r2SCAN+rVV10 run on antipolar orthorhombic (Pbca) ZrO₂ co-doped with 3.12 cat.% Ba and 3.12 cat.% W, unstressed, disorder represented by a single Zr₃₀BaWO₆₄ quasirandom cell finished: cell volume normalized per cation site = 33.99 Å³
r2SCAN+rVV10 run on wurtzite GaN alloyed with Mg and Ti at 16.7% and 16.7% of the cation sites, respectively, (0001) layer, +2% biaxial strain, one quasi-random Ga₃₂Mg₈Ti₈N₄₈ structure, lowest polarization-inversion path found with no constraint on the path, 48 formula units finished: transition-state cell volume normalised by the number of cation sites = 24.20 Å³, c/a ratio at the transition state = 1.564, computed band gap (at the transition state) = 1.9 eV